Calculated properties

At the r2SCAN+rVV10 level, Pt$_{3}$IrGeSi$_{3}$ (space group Pm) shows a density of states within about 0.2 eV of the Fermi energy of 0.238 states/eV per atom.
According to WC, BaSrRu2O6 (space group P4/mmm) has a density of states within about 0.2 eV of the Fermi energy of 0.508 states/eV per atom, a near-E$_{F}$ spin polarization of 3.26 % and a maximum spin magnetic moment on a single atom of 1.220 Bohr magnetons.